Computed values

[r²SCAN+rVV10] fcc Cu(111) / one sheet of graphene / fcc Cu(111) junction, listed from the bottom up, strained by up to 1.3%, close-packed rows parallel, the two leads aligned, taking the sheet's zigzag rows (remark: the same calculation in r2SCAN missed its lab check; an idealized interface): work of adhesion (between the graphene and the upper Cu) = 0.52 J/m²
[HSE06 (partly with r²SCAN force constants) + T-matrix and Boltzmann transport] 4H-SiC, In at the C position, 4H structure, defect on C_h with net charge +1 and 2 unpaired electrons, carrier scattering not included, 1e20 defects per cm³ (remark: the same calculation in r2SCAN missed its lab check on dopants that give free carriers; the defect's scattering is probably a little low; leaves out scattering by the defect's spin or reorientation; from a small supercell, whose images affect the defect strongly): lattice thermal conductivity at 300 K (perpendicular to c) = 129 W/(m K), lattice thermal conductivity at 300 K (along c) = 119 W/(m K)
[LAK on r²SCAN geometries] amorphous InGaZnO4, Ga atom (bonded to 4 O; 2.25 Å from the defect) at interstitial H (charge -1; as a hydroxyl; nearest metals Ga at 2.2 Å, Ga at 2.5 Å, Ga at 2.7 Å, Zn at 2.8 Å and In at 3.0 Å) (remark: such values missed their lab check; a learned potential made the glass; metals trap two of the electrons, and in HSE06 such forms are almost never as stable as charge +1; includes a lasting rearrangement of the glass): quadrupole coupling C_Q of ⁷¹Ga = 13.9 MHz
[r²SCAN+rVV10] OH-terminated a-WO3 (4.1 OH/nm²) as a model for tungsten native oxide, reaction Mo(NtBu)2(NMe2)2 → Mo(NtBu)2(NMe2)* + NMe2* (Mo(NtBu)2(NMe2)2 = bis(tert-butylimido)bis(dimethylamido)molybdenum), in-plane cell area 1.46 nm² (remark: one patch of a glass that a learned potential made): Mo-O distance at the transition state (a bond that the reaction forms) = 2.01 Å, N-W distance at the transition state (a bond that the reaction forms) = 2.02 Å, Mo-N distance at the transition state (a bond that the reaction breaks) = 2.86 Å, lower bound on the transition state's imaginary frequency = 53 cm-1